Simulation summary

Q: What does ωB97X-D3(BJ) give for gaseous SnH3(NMe2) (name: (dimethylamido)trihydridotin)?
A: The shortest Sn-H distance (center to ligand) is 1.702 Å, the longest Sn-H distance (center to ligand) is 1.715 Å, the Sn-N distance is 2.021 Å, the smallest H-Sn-H angle is 110 degrees, the largest H-Sn-H angle is 113 degrees and the smallest H-Sn-N angle is 106 degrees.